DFT results

C1 Sc2 Sn1 Zn1 (space group #123) by DFT (PBEsol) => calculated energy band gap 0.00 eV
Hf2Sn3S2Se8 (space group P3m1), +4.5% biaxial strain in the (0001) plane by GLLB-SC => calculated energy band gap 1.34 eV